Simulation summary

- Nd-doped polar orthorhombic ZrO2 (Pca2₁) with Nd on 6.25% of cation sites and charge-compensating vacancies on 1.56% of O sites, film orientation (111), biaxial strain -2%, alloy model: one Zr30Nd2O63 SQS, domain state: single, tensor axes: 1 = long axis, 3 = P direction from the fluorite reference: r2SCAN+rVV10 (remark: not checked against measurements) piezoelectric constant e31 -0.82 C/m², piezoelectric constant e32 -2.08 C/m², piezoelectric constant e15 0.10 C/m², piezoelectric constant e24 0.73 C/m²